First-principles data

tetragonal cadmium tin zinc telluride CdSnZn<sub>2</sub>Te<sub>4</sub> [I-4] was studied in r2SCANh, where its theoretical band gap equals 1.01 eV.

trigonal Ga<sub>6</sub>N<sub>2</sub>P<sub>3</sub>As [P3m1] ((0001)-plane biaxial strain: +3%, cell clamped out of plane) was studied in HISS, where its theoretical band gap equals 0.00 eV.

Within SCAN+rVV10, orthorhombic ordered Mg<sub>0.75</sub>Zn<sub>0.25</sub>O [Pmmm] (at a pressure of 12 GPa) is found to have a theoretical band gap of 4.14 eV.

K2HgSe2 [I4/mmm] was studied in DFT-r2SCAN, where its theoretical band gap equals 1.91 eV.